Calculated properties

Compound	System	Functional	Remark	Result
Mo(111) with adsorbed AlBr₂	-	RPBE//rev-vdW-DF2	the same calculation in rev-vdW-DF2 missed its lab check; some starts fell apart, so it may be short-lived	formation energy referenced to solid Al and gas-phase HBr and H₂ -4.39 eV
F-for-O substitution in amorphous In-Zn oxide with 5 In to every 1 Zn	parent site O, CN = 4: Zn 2.07 Å, In 2.16 Å, In 2.19 Å, In 2.33 Å, Fermi level: CBM, references: ½F₂, ½O₂	HSE06 (relaxed in HSE06)	a learned potential made the glass; not checked against measurements; one site in one model	energy required to form the defect in charge state +1 -1.33 eV
a-InGaZnO₄:Cl_i	site where the -1 charge state is a chloride anion, Cl coordinated to three In atoms at 2.57, 2.71 and 2.99 Å, EF at the conduction band edge, with respect to 1/2 Cl₂	HISS	a learned potential made the glass; not checked against measurements; one site in one model	energy required to form the defect in charge state -1 -1.64 eV
Al(EtCp)Cl adsorbed on Al/Ir-terminated IrAl(110)	-	r2SCAN+rVV10//rev-vdW-DF2	the same calculation in rev-vdW-DF2 missed its lab check	formation energy relative to Al(s), CH₄(g), HCl(g) and H₂(g) 2.99 eV
AlClI surface species on an Al₃Ti(110) slab with aluminum termination	-	r2SCAN+rVV10//rev-vdW-DF2	the same calculation in rev-vdW-DF2 missed its lab check	formation energy relative to Al(s), HCl(g), HI(g) and H₂(g) -3.64 eV
SiH2OC(CH3)(CHC(CH3)(O)) adsorbed on Ir(111)	-	rev-vdW-DF2	this method missed its lab check; a pose with a barely broken bond is lower; some starts fell apart, so it may be short-lived	formation energy referenced to gas-phase CH₄, H₂O, SiH₄ and H₂ 2.35 eV
N atom adsorbed on Rh(111) at a CN precoverage of 2.0 nm⁻²	periodic surface cell of 1.01 square nanometres	optB88-vdW//rev-vdW-DF2	the same calculation in rev-vdW-DF2 missed its lab check on clean surfaces	ΔE_form (ref. NH₃(g) and H₂(g)) 0.43 eV; ΔE_ads relative to the clean surface (positive = weaker adsorption) 0.06 eV
P(CH₃)₂ adsorbed on the Al-terminated θ-CuAl₂(001) surface	-	RPBE//rev-vdW-DF2	the same calculation in rev-vdW-DF2 missed its lab check	formation energy relative to CH₄(g), PH₃(g) and H₂(g) 0.52 eV
CH₃N(C)CH₂CHNC adsorbed on the Al/Co-terminated CoAl(110) surface	-	r2SCAN+rVV10//rev-vdW-DF2	the same calculation in rev-vdW-DF2 missed its lab check; the slab's lower magnetic state isn't used	formation energy relative to CH₄(g), NH₃(g) and H₂(g) 6.33 eV
Ti(CH₃)₂ on Si-terminated TiSi(210) (b < c < a setting)	-	optB88-vdW//rev-vdW-DF2	the same calculation in rev-vdW-DF2 missed its lab check	formation energy referenced to solid Ti and gas-phase CH₄ and H₂ 0.40 eV
Cl on O's site in amorphous In-Ga oxide (In:Ga = 1:1)	at an O site originally bonded to Ga at 1.85 Å, Ga at 1.88 Å, Ga at 2.04 Å, Fermi level at the conduction band minimum, against ½Cl2 and ½O2	HSE06 (relaxed in HSE06)	a learned potential made the glass; not checked against measurements; one site in one model	energy required to form the defect in charge state +1 2.23 eV
Mo₂N(001) slab (β phase, Mo/N termination) with MoO₂(NH₃)Br₂ adsorbed	-	RPBE//rev-vdW-DF2	the same calculation in rev-vdW-DF2 missed its lab check	formation energy referenced to solid Mo and gas-phase HBr, NH₃, H₂O and H₂ -5.17 eV
CHCHCHCHCH(ads) on PtSi(011) (b < a < c setting) with outermost Si layer	-	optB88-vdW//rev-vdW-DF2	the same calculation in rev-vdW-DF2 missed its lab check	ΔE_form (ref. CH₄(g) and H₂(g)) 4.97 eV
SiH₃SiH surface species on a Mo₃Si(110) slab with silicon termination	-	RPBE//rev-vdW-DF2	the same calculation in rev-vdW-DF2 missed its lab check; an adsorbate has partly split	ΔE_form (ref. SiH₄(g) and H₂(g)) -1.01 eV
an O vacancy near the interface of SiO2 on the polar faces of GaN	5.8 Å into the amorphous SiO2 from interface 1, the Ga face, (0001), of GaN against SiO2, at a site bonded to 2 Si, Fermi level at the VBM of GaN, against O2 molecules	HSE06 hybrid DFT	one site in one model; includes a wider rearrangement of the stack; not converged with the cell's size; not checked against measurements	formation energy of the +1 charge state 4.39 eV
SiCl₂F(ads) on Si-terminated WSi₂(112), tetragonal phase	-	RPBE//rev-vdW-DF2	the same calculation in rev-vdW-DF2 missed its lab check; some starts fell apart, so it may be short-lived	formation energy referenced to gas-phase HF, SiH₄, HCl and H₂ -3.07 eV
CoO(EtCp) adsorbed on Co(0001)	-	RPBE//rev-vdW-DF2	the same calculation in rev-vdW-DF2 missed its lab check	formation energy relative to Co(s), CH₄(g), H₂O(g) and H₂(g) 8.14 eV
a-InGaZnO (In:Ga:Zn = 4:1:1) with one O atom replaced by Cl	O site with original O–In bond lengths of 2.13, 2.18, 2.26 and 2.32 Å, EF at the CBM, referenced to ½Cl₂ and ½O₂	HSE06 hybrid DFT	a learned potential made the glass; not checked against measurements; one site in one model; may include the glass's own relaxation	energy required to form the defect in charge state +1 1.92 eV
molybdenum–(CH₃)₃CN fragment on the Si-terminated Mo₅Si₃(110) surface	-	RPBE//rev-vdW-DF2	the same calculation in rev-vdW-DF2 missed its lab check	formation energy relative to Mo(s), CH₄(g), NH₃(g) and H₂(g) 4.42 eV
extra O atom at an interstitial site near the amorphous Al₂O₃/amorphous InGa₃Zn₂O₈ interface	0.9 Å into the amorphous InGa3Zn2O8 from interface 2, bonded to 1 Al + 1 In + 1 O at charge +2, bonded to 1 Ga + 1 In + 1 Zn at charge -2, Fermi level at the VBM of amorphous InGa3Zn2O8, against O2 molecules	r2SCAN meta-GGA	one site in one model; not checked against measurements	formation energy of the +1 charge state 0.99 eV; formation energy of the 0 charge state 0.88 eV
CCC(ads) on Si-terminated MoSi₂(112), tetragonal phase	-	rev-vdW-DF2	this method missed its lab check; the surface itself rearranges	ΔE_form (ref. CH₄(g) and H₂(g)) 5.19 eV
H_O (one H on an O site) in amorphous In-Ga-Zn oxide with In:Ga:Zn = 10:1:1	mean over 5 sites with 3 In around the site, Fermi level at the conduction band minimum, against ½O2 and ½H2	HSE06 hybrid DFT	a learned potential made the glass; not checked against measurements; some of its traps are shallow in r2SCAN, and may ionise in a larger cell	energy required to form the defect in charge state -1 4.76 eV
O atom adsorbed on the Si-terminated CoSi₂(111) surface	-	RPBE//rev-vdW-DF2	the same calculation in rev-vdW-DF2 missed its lab check	ΔE_form (ref. H₂O(g) and H₂(g)) 0.19 eV
oxygen vacancy near the interface of (0001)-oriented GaN with Al₂O₃	interface 2 between GaN (N face, (000-1)) and amorphous Al₂O₃, 4.7 Å into the Al₂O₃, 3 Al nearest neighbours, EF at VBM (GaN), with respect to O₂ molecules	HISS	one site in one model; includes a wider rearrangement of the stack; a lower structure may be missing; not checked against measurements	formation energy of the +2 charge state -0.12 eV